First-principles data

At the optB86b-vdW level, a bilayer of MoSiGeN4 (N-Ge-N-Mo-N-Si-N from the bottom) on WSi2N4 in AbBcBbA AbBcBbA stacking (sites lettered from the bottom, anions in capitals, strained to a common lattice) (remark: not checked against measurements) shows an energy difference from the AbBcBbA BcCaCcB stacking of 62.20 meV per unit cell, an interlayer gap Δz between the interfacial atomic planes of 3.417 angstrom and an electrostatic potential step Δφ across the slab (vacuum above minus below) of 548.6 mV.

According to LDA, a bilayer of MoSiGeN4 (N-Ge-N-Mo-N-Si-N from the bottom) on MoSi2N4 in AbBcBbA CaAbAaC stacking (sites lettered from the bottom, anions in capitals, strained to a common lattice) (remark: not checked against measurements) has an energy difference from the AbBcBbA BcCaCcB stacking of 5.38 meV per unit cell, an interlayer gap Δz between the interfacial atomic planes of 2.952 angstrom, an electrostatic potential step Δφ across the slab (vacuum above minus below) of 473.7 mV, an interlayer shear mode frequency in the rigid-layer approximation of 15.4 cm⁻¹ and an interlayer breathing frequency ω_LB in the rigid-layer model of 26.9 cm⁻¹.